Simulation summary

NaH (space group Fm-3m) | PBEsol | static k value 9.6
CsCl-type RuSi | PW91 | atomic volume 12.8 A^3/atom